Calculated properties

orthorhombic MgNiIr [Imma, No. 74]
functional: r2SCAN meta-GGA
DOS at the Fermi level (SOC included): 0.64 per eV per atom
spin-orbit-corrected cohesive energy E_coh: 4.50 eV/atom

tetragonal Y₅AuTe₄ [I4/m, No. 87]
functional: r2SCAN+rVV10
DOS at the Fermi level (SOC included): 0.32 per eV per atom

tetragonal ZrPd₆Au [P4/mmm, No. 123]
functional: r2SCAN meta-GGA
DOS at the Fermi level (SOC included): 0.53 per eV per atom

CaLaPt2Ga2 [P-3m1]
functional: r2SCAN meta-GGA
DOS at the Fermi level (SOC included): 0.59 per eV per atom

orthorhombic Mg₅MnAu₆ [Immm, No. 71]
functional: r2SCAN meta-GGA
DOS at the Fermi level (SOC included): 0.29 per eV per atom

monoclinic Ta₂WTe₆ [C2/m, No. 12]
functional: r2SCAN+rVV10
DOS at the Fermi level (SOC included): 0.24 per eV per atom

orthorhombic Ti₂BiSb₃ [Fmm2, No. 42]
functional: r2SCAN meta-GGA
DOS at the Fermi level (SOC included): 0.25 per eV per atom

cubic AuBi [Fm-3m, No. 225]
functional: r2SCAN+rVV10
DOS at the Fermi level (SOC included): 0.49 per eV per atom

hexagonal ThCuSi [P-6m2, No. 187]
functional: r2SCAN meta-GGA
DOS at the Fermi level (SOC included): 0.65 per eV per atom

Y4SnTe3 [I4/mmm]
functional: r2SCAN+rVV10
DOS at the Fermi level (SOC included): 0.39 per eV per atom

monoclinic Y₄GaTeS₂ [P2/m, No. 10]
functional: r2SCAN meta-GGA
DOS at the Fermi level (SOC included): 0.41 per eV per atom

monoclinic La₄GePTe₂ [P2/m, No. 10]
functional: r2SCAN+rVV10
DOS at the Fermi level (SOC included): 0.31 per eV per atom

orthorhombic Au₃Bi₂Sb [Cmcm, No. 63]
functional: r2SCAN+rVV10
DOS at the Fermi level (SOC included): 0.39 per eV per atom

HfAu2Zn [P63/mmc]
functional: r2SCAN meta-GGA
DOS at the Fermi level (SOC included): 0.56 per eV per atom

La2PtGa7 [P-4m2]
functional: r2SCAN meta-GGA
DOS at the Fermi level (SOC included): 0.37 per eV per atom

tetragonal Ba₂Mg₄AgSn₃ [P-4m2, No. 115]
functional: r2SCAN meta-GGA
DOS at the Fermi level (SOC included): 0.37 per eV per atom

PuS2 [P4/nmm]
functional: r2SCAN meta-GGA
DOS at the Fermi level (SOC included): 0.40 per eV per atom

orthorhombic LaZr₂Sn [Cmcm, No. 63]
functional: r2SCAN meta-GGA
DOS at the Fermi level (SOC included): 0.80 per eV per atom

tetragonal BaCoSn₃ [I4mm, No. 107]
functional: r2SCAN meta-GGA
DOS at the Fermi level (SOC included): 0.44 per eV per atom

monoclinic Fe₂Pt [C2/m, No. 12]
functional: r2SCAN meta-GGA
DOS at the Fermi level (SOC included): 0.66 per eV per atom
spin-orbit-corrected cohesive energy E_coh: 4.99 eV/atom

cubic La₁₂Rh₆Bi [Im-3, No. 204]
functional: r2SCAN meta-GGA
DOS at the Fermi level (SOC included): 0.57 per eV per atom

monoclinic Ni₂Ir [C2/m, No. 12]
functional: r2SCAN meta-GGA
DOS at the Fermi level (SOC included): 1.24 per eV per atom
spin-orbit-corrected cohesive energy E_coh: 5.14 eV/atom

Cs2TlI4 [I4/mmm]
functional: r2SCAN+rVV10
DOS at the Fermi level (SOC included): 0.14 per eV per atom

ScPt2Al2 [P21/m]
functional: r2SCAN meta-GGA
DOS at the Fermi level (SOC included): 0.29 per eV per atom
spin-orbit-corrected cohesive energy E_coh: 5.40 eV/atom

Cs4CuSb2Br12 [C2/m]
functional: r2SCAN+U+rVV10
DOS at the Fermi level (SOC included): 0.15 per eV per atom

hexagonal Y₅Sn₄ [P6₃/mcm, No. 193]
functional: r2SCAN meta-GGA
DOS at the Fermi level (SOC included): 0.55 per eV per atom

tetragonal La₂Cu₃AgSn₄ [P-4m2, No. 115]
functional: r2SCAN meta-GGA
DOS at the Fermi level (SOC included): 0.35 per eV per atom

hexagonal Rh₂SbTe₂ [P6₃/mmc, No. 194]
functional: r2SCAN+rVV10
DOS at the Fermi level (SOC included): 0.38 per eV per atom

monoclinic Ba₆PtIn₂ [P2₁/c, No. 14]
functional: r2SCAN meta-GGA
DOS at the Fermi level (SOC included): 0.60 per eV per atom

Ca5Ag2Bi [I4/mcm]
functional: r2SCAN meta-GGA
DOS at the Fermi level (SOC included): 0.50 per eV per atom

tetragonal Hf₂Cu₂Ga [P4/mbm, No. 127]
functional: r2SCAN meta-GGA
DOS at the Fermi level (SOC included): 0.50 per eV per atom

tetragonal Ho₅Ir₄Si₁₀ [P4/mbm, No. 127]
functional: r2SCAN meta-GGA
DOS at the Fermi level (SOC included): 0.36 per eV per atom